Computed values

Compound, Symmetry, System, Theory, Remark, Result
Ni2TaAl, Fm-3m, r²SCAN geometry, LAK, the lattice has imaginary phonons at 295 K in one or more functionals, "resistivity–mean free path product, constant-λ approximation 12.1 ×10⁻¹⁶ Ω m²"
a-InGaO (In:Ga = 3:1), -, "In atom (neighbours O at 2.09, 2.15, 2.17, 2.24 and 2.39 Å; H at 1.82 Å; nearest metal In at 3.20 Å; 1.82 Å from the defect) at interstitial H (charge -1; as H on metal; nearest metals In at 1.8 Å, In at 1.9 Å, Ga at 2.8 Å, Ga at 3.0 Å and Ga at 3.7 Å)", r2SCAN ΔSCF, "not checked against measurements; a learned potential made the glass; usually not the lowest form at this charge; without the cell's charged background, about 0.2 eV higher per unit of positive charge", In 3d core-level shift (CLS) from the mean In binding energy in the pristine film -0.45 eV
BN, F-43m, "Ti substitutional on B, charge +1, atom: N with 3 B at 1.55 Å and 1 Ti at 1.81 Å, 1.8 Å from the defect", HSE06 ΔSCF on r2SCAN geometries, such values missed their lab check, N 1s core-level shift (CLS) referenced to the ideal bulk crystal 0.26 eV
the gas-phase dissociative ionization e⁻ + NiFCl → NiCl + F⁺ + 2 e⁻, -, -, CCSD(T)//ωB97X-D3(BJ), not checked against measurements, thermodynamic threshold energy at 0 K 22.21 eV